DFT (PBEsol) run on CaBa₂Na₃P₂As (space group No. 38) finished: cell volume per atom = 26.2 Å^3/atom